Crystal & Case & Theory & Remark & Result \\
\hline
H at an interstitial site in amorphous In-Sn-Zn oxide (In:Sn:Zn = 3:1:2 at. ratio) & structure 5, 145 atoms per cell, EF = EC, μ = ½E(H₂) & DD-PBE0 & a learned potential made the glass; not checked against measurements & formation energy of the most favorable site in the +1 charge state -1.21 eV; formation energy E_f at the most favorable site for charge -1, with the -1 state restricted to the hydride 0.88 eV \\
hydrogen interstitial defect in a-Sn-Zn-O, Sn/Zn = 1/1 & structure 4, 155 atoms per cell, EF = EC, μ = ½E(H₂) & HSE06 & a learned potential made the glass; not checked against measurements & formation energy of the most favorable site in the +1 charge state -1.33 eV; formation energy E_f at the most favorable site for charge -1, with the -1 state restricted to the hydride 0.87 eV; formation energy of a hydroxyl with two nearby trapped electrons at the most stable site in charge state -1 -0.31 eV \\
H at an interstitial site in amorphous In-Ga-Zn oxide (In:Ga:Zn = 2:2:1 at. ratio) & structure 4, 168 atoms per cell, EF = EC, μ = ½E(H₂) & HISS & a learned potential made the glass; not checked against measurements & formation energy of the most favorable site in the +1 charge state -0.61 eV; formation energy E_f at the most favorable site for charge -1, with the -1 state restricted to the hydride 0.04 eV \\
interstitial H in amorphous SnO2 & 156-atom sample no. 3, Fermi level at the conduction band minimum, against ½H2 & r2SCAN & a learned potential made the glass; not checked against measurements; includes a lasting rearrangement of the glass & formation energy of a hydroxyl with two nearby trapped electrons at the most stable site in charge state -1 -0.12 eV \\